First-principles data

| compound | symmetry | theory | calculated band-gap energy [eV] | measured |
|---|---|---|---|---|
| Al2CrS4 | I222 | HSE06 hybrid DFT | 1.95 | - |
| hexagonal barium chloroplatinate | P6₃/m, no. 176 | HSE06 hybrid DFT | 2.97 | - |
| kalsilite AlKSiO₄ | P31c, no. 159 | HSE06 hybrid DFT | 6.34 | - |
| cubic rubidium tin iodide | Pm3̄m, no. 221 | HSEsol | 0.45 | - |
| rhombohedral PdMgBr₆ | R3, no. 146 | HSE06 hybrid DFT | 1.92 | - |
| trigonal ScSI | P3m1, no. 156 | r2SCAN+D4 | 2.48 | - |
| BaSiOTeSe | Pna21 | HSE06+D3 | 2.89 | - |
| monoclinic AuTlS₃ | C2/c, no. 15 | HSE06 hybrid DFT | 2.05 | - |
| rhombohedral Ac₃NS₃ | R3c, no. 161 | HSE06 hybrid DFT | 3.28 | - |
| triclinic Ca₄NaAs₃ | P1, no. 1 | HSE06 hybrid DFT | 1.33 | - |
| SrTaO2N | Ima2 | HSE06 hybrid DFT | 2.42 | SrTaO2N (I4/mcm): band gap = 2.1 eV |
| YInN2 | R-3m | r2SCAN meta-GGA | 2.10 | - |
| rhombohedral Lu₃O₄Cl | R3̄m, no. 166 | HSE06 hybrid DFT | 5.14 | - |
| triclinic InPO₄·H₂O | P1̄, no. 2 | r2SCAN meta-GGA | 4.34 | - |
| orthorhombic Pd₃Rb₂S₄ | Fddd, no. 70 | HSE06 hybrid DFT | 2.31 | - |
| monoclinic lithium metaarsenate | C2/c, no. 15 | HSE06 hybrid DFT | 5.33 | - |